| crystal | space group | theory | BSE binding energy of the lowest singlet exciton [eV] | ΔEST [meV] | lowest bright exciton oscillator strength for optimally polarised light [per nm³] | total oscillator strength f_tot of the first bright exciton [per nm³] | splitting between the lowest singlet and the first non-dark singlet [meV] | E(first bright exciton) − E(S1) [meV] |
|---|---|---|---|---|---|---|---|---|
| hexagonal NbKS2 | P63/mmc, No. 194 | the Bethe-Salpeter equation (on r2SCAN's bands) | 0.108 | 23.6 | 2.5 | 1.65 | 0.000 | 0.000 |